Computed values

Task: estimate the r²SCAN+rVV10 result for the ligand transfer F* + SiCl(CH3)3 → Cl* + SiF(CH3)3, which hands Cl to a top Al atom (originally bonded to 5 F) on alpha-AlF3 (01-12), 5-fold coordinated site (surface unit cell of 1.92 nm²) (remark: not checked against measurements).
Answer: energy of the most strongly bound state found relative to the separated reactants -1.88 eV

Q: What does ωB97M-V//r²SCAN+rVV10 give for the ligand transfer F* + AlCl(CH3)2 → CH3* + AlFCl(CH3), which hands CH3 to a top Ga atom (originally bonded to 3 F and 2 O; already with 1 CH3 in place of as many F) on fluorinated (010)-oriented beta-phase Ga2O3, fluorine areal density 11.6×10¹⁴ cm⁻² (surface unit cell of 1.37 nm²) (remark: not checked against measurements; the surface is metastable, as it has a lower form)?
A: The energy of the most strongly bound state found relative to the separated reactants is -3.50 eV.